Simulation summary

Na2AgTiF7 [Cm]; HSE06 (remark: doubtful: it includes the strain energy of another functional's geometry); mixing energy relative to Ag<sub>3</sub>TiF<sub>7</sub> and Na<sub>3</sub>TiF<sub>7</sub> in the R3m structure -1.550 meV atom⁻¹